{"compound": "(010)-oriented Al₂AsSb surface", "space_group": "R3̄m", "system": "7.6 Å slab", "method": "hybrid DFT (HSE06)", "density of states within about 0.2 eV of the Fermi energy [states/eV per atom]": 0.362}
{"compound": "Ti₃Se₂", "space_group": "I4/mmm", "system": "atomically thin sheet, 1L", "method": "mBEEF", "density of states within about 0.2 eV of the Fermi energy [states/eV per atom]": 0.397}
{"compound": "(110)-oriented Ni₄Ru surface", "space_group": "I4/m", "system": "4.0 Å slab", "method": "r2SCAN+rVV10", "density of states within about 0.2 eV of the Fermi energy [states/eV per atom]": 1.887}
{"compound": "(110)-oriented Pt₄CoV₅ surface", "space_group": "P4/mmm", "system": "3.8 Å slab", "method": "DFT-PBEsol", "density of states within about 0.2 eV of the Fermi energy [states/eV per atom]": 1.354}
{"compound": "(112̄0)-oriented AuCaAs surface", "space_group": "P6̄m2", "system": "19.5 Å slab", "method": "DFT-PBEsol", "density of states within about 0.2 eV of the Fermi energy [states/eV per atom]": 0.282}
{"compound": "Mn₆MoTi₅", "system": "thin film exposing the (001) face, parent-cubic {110} orientation, thickness of about 12 Å, with replacement of the outermost titanium by niobium", "method": "DFT (r2SCAN)", "remark": "doubtful", "density of states within about 0.2 eV of the Fermi energy [states/eV per atom]": 0.598, "spin polarisation of the electronic states near the Fermi level [%]": -39.36, "highest spin magnetic moment among all atomic sites [μ_B]": 2.832}
{"compound": "(110)-oriented Al₄RhRu₃ surface", "space_group": "P4/mmm", "system": "6.3 Å slab", "method": "DFT (r2SCAN)", "density of states within about 0.2 eV of the Fermi energy [states/eV per atom]": 0.708}
{"compound": "Rh4Pt5", "system": "(110) film, about 12 Å thick ({100} on the underlying cubic axes), with Ni for the outermost Pt", "method": "DFT (LDA)", "density of states within about 0.2 eV of the Fermi energy [states/eV per atom]": 1.917, "spin polarisation of the electronic states near the Fermi level [%]": -0.19, "highest spin magnetic moment among all atomic sites [μ_B]": 0.613}
{"compound": "(101)-oriented Rh₅NbMg₄ surface", "space_group": "P4/mmm", "system": "12.2 Å slab", "method": "r2SCAN+D3(BJ)", "density of states within about 0.2 eV of the Fermi energy [states/eV per atom]": 0.566}
{"compound": "MgTi2C", "space_group": "R3m", "system": "(11-20) surface, 7.7 Å film", "method": "hybrid DFT (HSE06)", "density of states within about 0.2 eV of the Fermi energy [states/eV per atom]": 0.402}
{"compound": "(100)-oriented AlPd₂ surface", "space_group": "Pnma", "system": "10.8 Å slab", "method": "HISS+SOC", "density of states within about 0.2 eV of the Fermi energy [states/eV per atom]": 0.284}
{"compound": "(001)-oriented ZnCu₆Pt₅ surface", "space_group": "Immm", "system": "11.4 Å slab", "method": "vdW-DF3-opt2", "density of states within about 0.2 eV of the Fermi energy [states/eV per atom]": 0.563}
{"compound": "(110)-oriented Ir₅W₄Mg surface", "space_group": "P4/mmm", "system": "3.9 Å slab", "method": "HISS", "density of states within about 0.2 eV of the Fermi energy [states/eV per atom]": 0.718}
{"compound": "NiSe", "space_group": "P3̄m1", "system": "atomically thin sheet, 2L", "method": "r2SCAN+rVV10", "density of states within about 0.2 eV of the Fermi energy [states/eV per atom]": 0.820}
{"compound": "AlIr₂TaSr", "space_group": "I4̄m2", "method": "mTASK", "density of states within about 0.2 eV of the Fermi energy [states/eV per atom]": 0.592}
{"compound": "(110)-oriented Zr₃CAs surface", "space_group": "Cmcm", "system": "6.6 Å slab", "method": "HISS", "density of states within about 0.2 eV of the Fermi energy [states/eV per atom]": 0.440}